{"compound": "monoclinic LiGaSiO₄", "space_group": "C2/m, no. 12", "system": "at 12 GPa", "method": "DFT-PBEsol", "static dielectric constant": 9}
{"compound": "tetragonal Ti₂Pt₂GeSi", "space_group": "P4̄m2, no. 115", "system": "+1.5% biaxial strain in the (001) plane, other dimensions held", "method": "DFT-PBEsol", "remark": "doubtful", "static dielectric constant": 24}
{"compound": "tetragonal ordered Ge₀.₁Si₀.₉", "space_group": "I4̄, no. 82", "system": "on the lattice of SnSi9", "method": "DFT-PBE", "static dielectric constant": 14}
{"compound": "rhombohedral ordered AlP₀.₇₅As₀.₂₅", "space_group": "R3m, no. 160", "system": "+3% shear strain between [0001] and [11-20]", "method": "DFT-PBE", "static dielectric constant": 11}
{"compound": "tetragonal InGaAl₂N₄", "space_group": "P4̄2m, no. 111", "method": "DFT-PBEsol", "static dielectric constant": 10}
{"compound": "TiO2", "space_group": "P3221", "system": "on the lattice of GeO2", "method": "DFT-PBEsol", "static dielectric constant": 10, "observed": "unstrained TiO2 (rutile, P42/mnm): static permittivity = 100 (298 K)"}
{"compound": "anti-CdCl2-type dicesium oxide", "method": "DFT-r2SCAN", "static dielectric constant": 11}
{"compound": "Föppl-structure dilithium peroxide", "system": "+1% uniaxial strain along [11-20]", "method": "DFT-PBEsol", "static dielectric constant": 9}
{"compound": "alpha-quartz beryllium difluoride", "system": "+2.25% shear strain between [11-20] and [0001]", "method": "DFT-PBE", "static dielectric constant": 3}
{"compound": "Zn2SeS", "space_group": "P3m1", "system": "-2% uniaxial strain along [11-20]", "method": "r2SCAN+D3(BJ)-ATM", "static dielectric constant": 9}
{"compound": "hexagonal lanthanum sesquioxide", "space_group": "P3̄m1, no. 164", "system": "+1.5% biaxial strain in the (0001) plane", "method": "revPBE", "static dielectric constant": 39, "observed": "unstrained La2O3 (hexagonal, P-3m1): static permittivity = 30"}
{"compound": "cubic BaSrFeH₆", "space_group": "F4̄3m, no. 216", "method": "DFT-PBEsol", "remark": "doubtful", "static dielectric constant": 12}